Simulation summary

Calculations on zircon-type HfSiO4(100) covered by tetragonal Ti4O5(100) with r2SCAN+rVV10 with HSE06 band edges (remark: this method failed a lab check: a barrier's change between two metals on one substrate) yield an n-type Schottky barrier of 1.97 eV and a p-type Schottky barrier of 5.32 eV.
With r2SCAN+rVV10, we obtain for a film of tetragonal Bi2OS2(001) on cubic BaO(100), lattice match 2 a work per unit area to separate the interface into two free surfaces of 0.375 J/m², a minimum atom–atom distance between film and substrate of 3.44 angstrom and an interface dipole of 0.902 eV.
Calculations on a film of Cu(111) on Mo2N(001) with r2SCAN+rVV10 yield a reversible work per unit area to separate the interface into two free surfaces of 3.00 J/m², an interfacial work of adhesion (bounded above by 2γ of the metal) of 3.00 J/m², a contact angle θ of 51.7 ° and a film–substrate separation of 2.26 angstrom.
With r2SCAN+rVV10, we obtain for a film of columbite-type CaNb2O6(110) on stannite-type Ag2ZnSnS4(001), lattice match 2 a work per unit area to separate the interface into two free surfaces of 0.459 J/m², a minimum atom–atom distance between film and substrate of 2.27 angstrom and an interface dipole of -0.0325 eV.
With r2SCAN+rVV10, we obtain for the 2D heterostructure BiOCl/WS2 a binding energy per unit area of 14.2 meV/Å², an interfacial distance of 3.33 angstrom and an interface dipole of -0.0430 eV.
Calculations on a film of tetragonal Ti5Si4(001) on orthorhombic Na2S5(001) with r2SCAN+rVV10 yield a minimum atom–atom distance between film and substrate of 2.14 angstrom and an interface dipole of -0.176 eV.
With r2SCAN+rVV10, we obtain for a film of rhombohedral TlErS2(0001) on rhombohedral NaLuS2(0001) a work per unit area to separate the interface into two free surfaces of 0.898 J/m², a minimum atom–atom distance between film and substrate of 2.99 angstrom and an interface dipole of 1.81 eV.
Calculations on W3Ta on top of a-Al2O3 with DFT-r2SCAN (remark: a learned potential made the glass; this method failed a lab check: effective work function on HfO₂) yield an eWF of 4.03 eV.
With r2SCAN+rVV10, we obtain for a film of tetragonal Fe2B(101) on SiO2(100) [P41212], lattice match 2 a minimum atom–atom distance between film and substrate of 1.96 angstrom.
Calculations on Pm-3m KZnF3(100) on F-43m InP(100), fit 2 with r2SCAN+rVV10 yield a work per unit area to separate the interface into two free surfaces of 1.11 J/m², a minimum atom–atom distance between film and substrate of 2.12 angstrom and an interface dipole of 0.0515 eV.
Calculations on orthorhombic LaYO3(001) grown on t-HfO2(100) with r2SCAN+rVV10 with HSE06 band edges yield a valence band discontinuity ΔEv (positive if higher in LaYO3) of -0.0530 eV and a conduction band discontinuity ΔEc (positive if higher in LaYO3) of -0.00160 eV.
Calculations on ordered CdTe0.5Se0.25S0.25 (space group I-42m) with DFT-HSE06 yield a computed smallest valence-to-conduction band separation at the same k-point of 1.34 eV and a computed SOC-corrected band gap of 1.11 eV.
With r2SCAN+rVV10, we obtain for a film of rhombohedral Bi2GeTe4(0001) on zircon GdVO4(100) a work per unit area to separate the interface into two free surfaces of 0.321 J/m², a minimum atom–atom distance between film and substrate of 3.10 angstrom and an interface dipole of -0.0786 eV.
With r2SCAN+rVV10, we obtain for Im-3m Na(110) on P2/c YTaO4(001) (remark: this method failed a lab check: work of separation) a work per unit area to separate the interface into two free surfaces of 0.571 J/m².
With r2SCAN+rVV10, we obtain for a film of orthorhombic Sc2Te3(001) on cubic SrZrO3(110) a work per unit area to separate the interface into two free surfaces of 1.39 J/m², a minimum atom–atom distance between film and substrate of 2.00 angstrom and an interface dipole of 1.67 eV.
With r2SCAN+rVV10 with HSE06 band edges, we obtain for tetragonal CuAlSe2(110) covered by cubic LaRh2(110) (remark: this method failed a lab check: a barrier's change between two metals on one substrate) an n-type Schottky barrier of 1.15 eV and a p-type Schottky barrier of 1.16 eV.
Calculations on a film of tetragonal Hf2Ge(101) on trigonal MgAl2C2(10-11) with r2SCAN+rVV10 (remark: this method failed a lab check: work of separation) yield a work per unit area to separate the interface into two free surfaces of 2.04 J/m².
Calculations on a film of body-centered cubic Mo(100) on tetragonal YPO4(110) with r2SCAN+rVV10 yield a minimum atom–atom distance between film and substrate of 2.18 angstrom and an interface dipole of 0.292 eV.
Calculations on a film of hexagonal Ti2AlC(0001) on orthorhombic SrSi6N8(010) with r2SCAN+rVV10 yield a minimum atom–atom distance between film and substrate of 2.07 angstrom and an interface dipole of 0.666 eV.
Calculations on a film of trigonal Ag2BaS2(0001) on rhombohedral GeSb2Te4(0001) with r2SCAN+rVV10 yield a work per unit area to separate the interface into two free surfaces of 0.558 J/m², a minimum atom–atom distance between film and substrate of 2.83 angstrom and an interface dipole of 0.441 eV.
With r2SCAN+rVV10 with HSE06 band edges, we obtain for orthorhombic MgSiN2(100) grown on cubic SrTiO3(110) a valence band discontinuity ΔEv (positive if higher in MgSiN2) of 1.46 eV and a conduction band discontinuity ΔEc (positive if higher in MgSiN2) of 3.71 eV.
Calculations on P-43m Cu3TaSe4(110) on Cc Cu2GeSe3(010) with r2SCAN+rVV10 yield a work per unit area to separate the interface into two free surfaces of 0.645 J/m², a minimum atom–atom distance between film and substrate of 2.29 angstrom and an interface dipole of -0.0909 eV.
Calculations on a film of tetragonal AcOBr(001) on cubic Si(100) with r2SCAN+rVV10 yield a work per unit area to separate the interface into two free surfaces of 0.434 J/m², a minimum atom–atom distance between film and substrate of 2.64 angstrom and an interface dipole of -0.579 eV.
Calculations on Fm-3m Ag(111) on P41212 SiO2(101) with r2SCAN+rVV10 with HSE06 band edges (remark: this method failed a lab check: a barrier's change between two metals on one substrate) yield an n-type Schottky barrier of 3.49 eV and a p-type Schottky barrier of 4.06 eV. When Ag on SiO2 (amorphous) is measured, the Schottky barrier for electrons is 4.2 eV (film, metal Fermi level to SiO2 conduction band edge, MOS structure).